compound & space group & system & theory & remark & energy of formation [eV] \\
\hline
Mg$_4$LaCu & P$\bar{6}$2m & Va$_{\mathrm{La}}^{0}$, 54-atom cell, from the pure elements & MACE-MPA-0 (machine-learned potential) & - & 2.52 \\
Ba$_2$Pt$_4$Ga$_3$Sb & C222 & Sb$_{\mathrm{Pt}}^{0}$ (site 1 of 3), 30-atom cell, from the pure elements & DFT (PBEsol) & - & 0.75 \\
KBa3Nb4O12 & P4/mmm & neutral Nb vacancy, 40-atom cell, from the pure elements & SG4 & doubtful: it includes the strain energy of another functional's geometry & 3.70 \\
Y2PdAg & P4/mmm & neutral Y vacancy, 32-atom cell, from the pure elements & HSE06 hybrid DFT & doubtful: it includes the strain energy of another functional's geometry & 1.75 \\
SrLaCoH$_6$ & F$\bar{4}$3m & Va$_{\mathrm{Co}}^{0}$, 36-atom cell, from the pure elements & r2SCAN meta-GGA & doubtful & 1.48 \\
NiAg$_8$ & I4/mmm & H$_{\mathrm{i}}^{0}$, 27-atom cell, from the pure elements & DFT (PBEsol) & - & -0.01 \\
TaNb2WS8 & Imm2 & neutral Nb vacancy, 24-atom cell, from the pure elements & HSE06+D3(BJ) & doubtful: it includes the strain energy of another functional's geometry & 6.74 \\
La$_5$Y$_3$Sb$_8$ & R$\bar{3}$m & Va$_{\mathrm{La}}^{0}$ (site 3 of 3), 32-atom cell, from the pure elements & r2SCAN meta-GGA & - & 6.09 \\
TaMo$_3$Se$_7$Te & P3m1 & Te$_{\mathrm{Mo}}^{0}$ (site 2 of 3), 36-atom cell, from the pure elements & SG4 & doubtful: it includes the strain energy of another functional's geometry & 4.17 \\
MnCoSi$_2$ & P4/mmm & Co$_{\mathrm{Mn}}^{0}$, 32-atom cell, from the pure elements & PET-OMat-S (machine-learned potential) & - & 0.18 \\
Pd8AuSn2 & Immm & neutral Pd-on-Sn antisite, 33-atom cell, from the pure elements & rMS-RPBEl & doubtful: it includes the strain energy of another functional's geometry & 2.74 \\
WRuGe$_2$ & Fm$\bar{3}$m & W$_{\mathrm{Ru}}^{0}$, 32-atom cell, from the pure elements & MS-B86bl & doubtful: it includes the strain energy of another functional's geometry & 0.32 \\
In$_3$Ga$_3$As$_2$Sb$_4$ & Cm & In$_{\mathrm{Sb}}^{0}$ (next to 4 In), 36-atom cell, from the pure elements & DFT (PBEsol) & doubtful & 1.17 \\
ScTaCr$_4$ & F$\bar{4}$3m & Va$_{\mathrm{Sc}}^{0}$, 24-atom cell, from the pure elements & DFT-LDA & doubtful: it includes the strain energy of another functional's geometry & 5.64 \\
Nb$_3$Pd$_2$ & I4/mmm & B$_{\mathrm{i}}^{0}$, 25-atom cell, Pd-rich & r2SCAN meta-GGA & - & 0.58 \\
Ca$_3$LaSn$_{12}$ & P4/mmm & Sn$_{\mathrm{Ca}}^{0}$ (site 2 of 2), 32-atom cell, from the pure elements & vdW-DF2 & doubtful: it includes the strain energy of another functional's geometry & 2.67 \\
CaTaGe & P4/nmm & Va$_{\mathrm{Ta}}^{0}$, 24-atom cell, from the pure elements & r2SCAN+SOC & doubtful: it includes the strain energy of another functional's geometry & 2.71 \\
NbSi$_4$C$_5$ & I$\bar{4}$m2 & Si$_{\mathrm{Nb}}^{0}$, 50-atom cell, from the pure elements & SCAN+rVV10 & doubtful: it includes the strain energy of another functional's geometry & -1.81 \\
CuInAl$_4$O$_8$ & F$\bar{4}$3m & Va$_{\mathrm{O}}^{0}$ (next to 3 Al and 1 Cu), 28-atom cell, from the pure elements & SevenNet-l3i5 (machine-learned potential) & - & 5.15 \\
Ru2Rh & P-3m1 & neutral C interstitial, 54-atom cell, Rh-rich & r2SCAN meta-GGA & - & 1.88 \\
CsGeO$_6$I & P312 & H$_{\mathrm{i}}^{0}$, 27-atom cell, from the pure elements & r2SCAN+D3(BJ)-ATM & - & 0.01 \\
GaAlAsSb & Pmm2 & Va$_{\mathrm{Ga}}^{0}$ (site 1 of 3), 24-atom cell, from the pure elements & PET-MAD-S 1.6 (machine-learned potential) & - & 0.37 \\
Sr$_4$TaTi$_3$O$_{12}$ & Im$\bar{3}$m & B$_{\mathrm{i}}^{0}$, 40-atom cell, from the pure elements & DFT (PBEsol) & - & 4.88 \\
BaZn2Al & R-3m & neutral Zn-on-Al antisite, 32-atom cell, from the pure elements & MACE-MPA-0 (machine-learned potential) & - & -0.01 \\